Simulation summary

Pa2BaSe5 (I4/mcm) / r²SCAN+rVV10 / states at Fermi level with spin-orbit coupling 0.73 per eV per atom
ordered Sr0.5Ca0.5AlSiN3 (P1) / HSE06 / computed band gap 4.63 eV
Ra2Pb3O8 (C2/m) / r2SCAN / hole mass (along b) 1.5 m_e / hole mass (along c) 3.5 m_e / hole mass (normal to the bc plane) 16 m_e
LuAu3 (Pmmn) / r2SCAN / shear modulus 35.4 GPa / Young's modulus 97.0 GPa / Poisson ratio 0.37 / density 16.7 g/cm³ / hydrostatic bulk modulus 123 GPa / universal anisotropy index 0.51
C12H15ClN2O2S (P-1) / r²SCAN+rVV10 / elastic constant (C45) -3.0 GPa / elastic constant (C46) 3.5 GPa / elastic constant (C56) -2.2 GPa
PaFr2Cl6 (P-3m1) / HSE06 / computed band gap 3.40 eV
In3Ba (P63/mmc) / r2SCAN / plasma frequency 3.86 eV / rms Fermi velocity 5.85 ×10⁵ m/s / resistivity times mean free path 20.5 ×10⁻¹⁶ Ω m² / lowest plasma frequency 3.01 eV / highest plasma frequency 5.15 eV / resistivity times mean free path along best axis 12.6 ×10⁻¹⁶ Ω m²
Pa3BiRb4O12 (Im-3m) / r2SCAN / electrons per atom (filled shells, Rb 4p) 5.9 / band centre from the valence band top (filled shells, Rb 4p) -8.60 eV / electrons per atom (filled shells, Bi 6s) 1.1 / band centre from the valence band top (filled shells, Bi 6s) -8.26 eV / electrons per atom (filled shells, Bi 6p) 1.1 / band centre from the valence band top (filled shells, Bi 6p) -3.48 eV
Be2As2O7 (C2/c) / r²SCAN + spin-orbit coupling / valence spin splitting 0.00 meV / valence spin splitting coefficient α 0.00 eV Å / conduction spin splitting 0.00 meV / conduction spin splitting coefficient α 0.00 eV Å
Ga8Rh2Co3 (Cmmm) / r2SCAN / reflectance (450 nm) 42 % / reflectance (550 nm) 52 % / reflectance (633 nm) 57 % / reflectance (650 nm) 58 %
GaCa3As3 (Pnma) / r2SCAN / mean Bader basin volume (Ca) 14.5 Å³ / mean Bader basin volume (Ga) 16.8 Å³ / mean Bader basin volume (As) 37.2 Å³
K2CoN2O4Cl2 (P-1) / r²SCAN+U / nearest neighbours (N–O) 1.24 Å / nearest neighbours (Co–O) 2.12 Å / nearest neighbours (Co–Cl) 2.41 Å / nearest neighbours (K–O) 2.71 Å
Au2Pd2Ta (C2/m) / r2SCAN / reflectance (450 nm) 51 % / reflectance (550 nm) 54 % / reflectance (633 nm) 55 % / reflectance (650 nm) 56 %
YbNaRb2F6 (R-3) / r2SCAN / volume 16.9 Å³ per atom
Ba4NiTa10O30 (C2) / r²SCAN+U / density 7.95 g/cm³
BiYO3 (R-3) / r2SCAN / mean Bader basin volume (Y) 13.1 Å³ / mean Bader basin volume (Bi) 19.4 Å³ / mean Bader basin volume (O) 14.9 Å³
SrLa4Al5 (P4/mmm) / r2SCAN / field gradient Vzz (Sr) -1.42 ×10²¹ V/m² / field gradient's asymmetry (Sr) 0.00 / quadrupole coupling size (Sr) 10.5 MHz / highest NQR line (Sr) 1.75 MHz
Na2BeSnAs2 (P3m1) / r2SCAN / distance to the next valence band 0.00 eV
SnCrV6 (Pm-3) / r2SCAN / interband ε2 (3 eV) 22 / interband ε2 (5 eV) 9.7
CeCa2Tl3Se6 (C2/m) / r²SCAN+rVV10 / states at Fermi level with spin-orbit coupling 0.53 per eV per atom
Cm4Rh3Cu (Pmm2) / r2SCAN / mean Bader charge (Cm) 1.18 e / mean Bader charge (Rh) -1.30 e / mean Bader charge (Cu) -0.82 e
InPd2Gd2 (P4/mbm) / r2SCAN / mean Bader basin volume (Gd) 17.9 Å³ / mean Bader basin volume (Pd) 24.4 Å³ / mean Bader basin volume (In) 27.7 Å³
NpOCl2 (Immm) / r²SCAN+rVV10 / electron mass within layers 8.2 m_e / electron density of states mass 15 m_e / effective density of conduction states at 300 K 1.5e+21 per cm³ / distance to the next conduction band of its spin 0.10 eV / hole mass 16 m_e / hole mass within layers 18 m_e
NbHf2Ge2 (P4/mbm) / r2SCAN / absorption of a small sphere in water (400 to 700 nm) 13 μm²/μm³ / absorption of a small sphere in water (700 to 1350 nm) 5.7 μm²/μm³